Task: estimate the r2SCANh result for NaBa8Zn7As8F8 (I-4m2, no. 119).
Answer: net magnetic moment μ 0.0 μ_B/atom

Q: What does r2SCAN+rVV10 give for CuSn2 intermetallic (Fm-3m, no. 225)?
A: The crystallographic density D_x is 7.65 g/cm³, the E_hull (compound itself excluded from the hull) is 73 meV/atom, the cohesive energy is 3.62 eV per atom and the DOS(E_F) is 0.35 per eV per atom.

Q: What does r2SCAN+rVV10 give for CoSnF6 (cobalt tin fluoride) (R-3, no. 148)?
A: The net magnetic moment μ is 0.0 μ_B/atom.

Task: estimate the r²SCAN result for the (11-20) surface of Sr9Ca17ZnO27 (R3m).
Answer: surface formation energy 1.4 J/m^2

Q: What does r²SCAN give for the (0001) surface of O3-NaTiO2 (R-3m)?
A: The r2SCAN-calculated hydrogen adsorption energy ΔE_H is -0.236 eV.

Task: estimate the r²SCAN result for Fe6Ga intermetallic (C2/m, no. 12).
Answer: surface energy weighted by Wulff facet area fractions 2.29 J/m^2, flatness of the crystal's equilibrium form 1.01, crystal elongation from the Wulff construction 1.013, equilibrium crystal shape (ECS) sphericity Ψ 0.96 and E_f of a 5 nm nanoparticle 0.137 eV per atom

Task: estimate the r²SCAN result for Y2AlH2 (I4/mmm).
Answer: modulus of rigidity 44 GPa and tensile modulus 111 GPa

Task: estimate the r²SCAN result for Sc10Ge3Te3 (P-62m, no. 189).
Answer: bulk modulus K 82 GPa